Q: What does LAK on r²SCAN geometries give for an In atom (bonded to 6 O; 3.97 Å from the defect) at an O vacancy (charge 0; the missing O was bonded to 1 In, 1 Ga and 2 Zn; nearest metals Ga at 1.5 Å, Zn at 1.5 Å, In at 2.2 Å, Zn at 2.5 Å and Zn at 3.6 Å) in amorphous InGaZnO4 cooled from the melt at 3 K/ps (remark: such values missed their lab check, which had only other elements; a learned potential made the glass)?
A: The ¹¹⁵In quadrupolar coupling constant C_Q is -294 MHz.